Calculated properties

SnSSe, two-dimensional crystal, uniaxial ΔL/L$_0$ = +0.75% along the in-plane direction orthogonal to a shortest lattice vector by PBE => electron affinity χ 5.33 eV
W$_2$MoS$_5$Se, two-dimensional crystal, uniaxially strained by -1% along a shortest lattice vector by HSE06@PBE (remark: doubtful) => electron affinity χ 3.59 eV
Mo$_4$Se$_7$S, two-dimensional crystal by PBE0@PBE (remark: doubtful) => electron affinity χ 3.06 eV
boron arsenide, two-dimensional crystal by HSE06@PBE => electron affinity χ 3.93 eV
AgBiCl4, sheet by PBEsol => electron affinity χ 4.58 eV
Ge2NCl, sheet by HSE06@PBE => electron affinity χ 3.80 eV
Hf3TiSSe7, sheet, +2% biaxial strain in its plane by LAK => electron affinity χ 5.28 eV
gallium germanium telluride, two-dimensional crystal by PBE => electron affinity χ 4.29 eV
MoSe2, sheet, on the lattice of MoS2 by PBE => electron affinity χ 3.88 eV
Pt₃TeSSe₄, 2D sheet by HSE06@PBE (remark: doubtful) => electron affinity χ 4.41 eV
Bi$_4$SeTe$_5$, two-dimensional crystal by PBE (remark: doubtful) => electron affinity χ 4.69 eV
tungsten diselenide, two-dimensional crystal by PBE0@PBE => electron affinity χ 2.97 eV
tin zirconium fluoride (SnZrF$_6$), two-dimensional crystal, +0.5% in-plane biaxial strain by HSE06@PBE => electron affinity χ 1.29 eV
Ge$_4$S$_5$Se$_3$, two-dimensional crystal, with the lattice vectors of Sn$_4$S$_5$Se$_3$ by PBE (remark: doubtful) => electron affinity χ 5.68 eV
MoSTe, two-dimensional crystal by PBEsol (remark: doubtful) => electron affinity χ 4.75 eV
WMoS4, sheet, -2% uniaxial strain in its plane, at right angles to a shortest lattice vector by PBEsol => electron affinity χ 4.01 eV